Computed values

Crystal; Symmetry; System; Functional; Longest Zn–X distance (X = first-shell neighbor) [angstrom]; Mean lateral strain ε_lat [%]
MgZnO2; Cm, #8; [010] axis strained uniaxially by -2.4%; DFT-r2SCAN; 1.983; 0.823